Simulation summary

[HSE06@PBE] GaAlP2 (P3m1), (11-20) surface, 3.9 Å film: electron affinity χ = 3.49 eV
[DFT-LDA] yttrium monobromide (P-3m1, #164), atomically thin sheet, 1-layer-thick film: vacuum work function = 4.75 eV
[SevenNet-0 (machine-learned potential)] Cs3Mg3BrCl8 (Cm): formation enthalpy = -2.00 eV per atom
[DFT (PBEsol)] Ba2CuO3 (Immm), (010) surface, 8.2 Å film: average nearest-neighbor distance = 2.138 angstrom, film thickness t from the outermost nuclear positions = 6.545 angstrom, minimum distance between any two atoms = 1.865 angstrom
[SCAN] ZrTiSi2Ge2 (P2, #3), W_Zr (next to 6 Ge and 4 Si), site fraction 1/4: density of states N(E) averaged over approximately EF ± 0.4 eV = 0.282 states/eV per atom
[DFT (PBE)] niobium diarsenide (010) (C2/m, #12), 3.4-Å-thick slab: surface energy per unit area = 1.14 J/m2
[DFT (PBE)] NbVO5 (niobium vanadium oxide) (Cc, #9): a-axis lattice constant = 12.44 angstrom, b-axis lattice constant = 4.841 angstrom, lattice constant c = 5.589 angstrom
[SevenNet-0 (machine-learned potential)] SnSi4C3Ge2 (R3m, #160): lowest optical-branch frequency at the BZ center (negative for an imaginary mode) = 49.79 cm-1
[optB88-vdW] Ta3NbS8 (tantalum niobium sulfide) (Pmm2, #25), P_S (site 1 of 4), site fraction 1/16 (remark: doubtful): density of states N(E) averaged over approximately EF ± 0.4 eV = 0.631 states/eV per atom
[DFT (PBE)] silica (110) (I-4, #82), 12.5-Å-thick slab: ionization energy = 8.09 eV; vs experiment: SiO2 (amorphous): ionisation energy 9.4 eV
[rev-vdW-DF2] BaScGa8 (C2/m) (remark: doubtful): density of states N(E) averaged over approximately EF ± 0.2 eV = 0.392 states/eV per atom
[r2SCAN+SOC] Ag3In intermetallic (P-6m2, #187), (11-20) slab, 4.6-Å-thick slab (remark: doubtful): density of states N(E) averaged over approximately EF ± 0.2 eV = 0.435 states/eV per atom
[r2SCAN meta-GGA] HAlSe2 (Pnma, #62), V_Se^0 (3-fold site), simulation box of 32 atoms: calculated largest gap near EF = 2.649 eV, calculated gap between the highest occupied and lowest unoccupied levels = 2.649 eV
[DFT (PBE)] iron monoaluminide (110) (Pm-3m, #221), 8.0-Å-thick slab: density of states N(E) averaged over approximately EF ± 0.2 eV = 0.914 states/eV per atom, spin polarisation of the electronic states near the Fermi level = -54.66 %, maximum site-projected spin moment = 2.031 Bohr magnetons
[PW91] In2PSb (P3m1, #156), V_Sb^0 (site 2 of 2), 32-atom supercell, referenced to the pure elements (remark: doubtful: it includes the strain energy of another functional's geometry): formation enthalpy = 1.26 eV
[vdW-DF-cx] ZrPtSe2Te2 (Pm, #6), atomically thin sheet, 2-layer slab: density of states N(E) averaged over approximately EF ± 0.2 eV = 0.175 states/eV per atom